According to PET-OMat-S (machine-learned potential), tetragonal Sc-Zr-Ru-Ag compound ScZrRuAg [P4mm, tetragonal] has an E_form of -0.41 eV per atom.
At the r2SCAN+SOC level, SrLaIr2Ge4 [Amm2] shows a density of electronic states g(E) within roughly 0.2 eV on either side of the Fermi level of 0.456 states/eV per atom.
At the HSE06 level, trigonal GaBAs2 [P3m1, trigonal] shows a calculated maximum gap around the Fermi energy of 0.950 eV and a calculated HOMO-LUMO gap of 0.950 eV.
According to HSE06, cubic Ba-Pd-Ga compound BaPdGa [P2_13, cubic] has a calculated band-gap energy of 0.00 eV.
According to BEEF-vdW, a neutral indium vacancy (VIn) (next to 3 As and 1 Sb) in rhombohedral In4NAs2Sb [R3m, rhombohedral] (supercell of 32 atoms) has a density of electronic states g(E) within roughly 0.4 eV on either side of the Fermi level of 0.310 states/eV per atom.
According to optB88-vdW, the (110) face of monoclinic NaLiZnSe2 (sodium lithium zinc selenide) [C2/m, monoclinic] (thickness t = 7.6 Å) has an electron affinity χ of 3.32 eV.
According to optB88-vdW, cubic YScIr6B (yttrium scandium iridium boride) [F-43m, cubic] has a density of electronic states g(E) within roughly 0.4 eV on either side of the Fermi level of 0.498 states/eV per atom.
At the r2SCAN level, the (11-20) surface of AgInSe2 [P3m1] (6.4 Å film) shows an E_vac − E_VBM of 5.51 eV.
According to LDA, Pb substituting for Al in Rh3Al [I4/mmm] (1 in 8) has a density of electronic states g(E) within roughly 0.4 eV on either side of the Fermi level of 0.919 states/eV per atom.
At the PBEsol level, a thin (111)-oriented layer of Eu-Pd compound EuPd3 (around 7 angstroms thick, outermost europium swapped out for lanthanum) shows a net spin moment of 0.55 Bohr magnetons per atom.
According to HSE06, the (110) face of tetragonal Sc5Se4S [I4/m, tetragonal] (thickness t = 12.0 Å) has a calculated band-gap energy of 0.00 eV.
At the LDA level, the neutral tellurium self-interstitial (Te_{i}) in hexagonal Sc4P3Te [P6_3/mmc, hexagonal] (48 atoms per supercell, pure elements as reference) (remark: doubtful: it includes the strain energy of another functional's geometry) shows an E_form of 3.23 eV.
According to HSE03, tetragonal Ba2SrInO (barium strontium indium oxide) [P4/mmm, tetragonal] has a density of electronic states g(E) within roughly 0.4 eV on either side of the Fermi level of 0.548 states/eV per atom.
According to MS1, the (001) face of monoclinic FrCdI3 (francium cadmium iodide) [C2/m, monoclinic] (thickness t = 12.2 Å) has an E_vac − E_VBM of 6.17 eV.
According to r2SCAN, a magnesium substitutional on zinc (MgZn) in tetragonal Zr-Au-Zn compound Zr2AuZn [I4/mmm, tetragonal] (1-in-8 replacement) has a substitution energy E_sub of 0.58 eV.
At the PBEsol level, a tellurium substitutional on phosphorus (TeP) in tetragonal Ta4CoP (tantalum cobalt phosphide) [P4/mcc, tetragonal] (1-in-4 replacement) shows a substitution energy E_sub of 3.64 eV.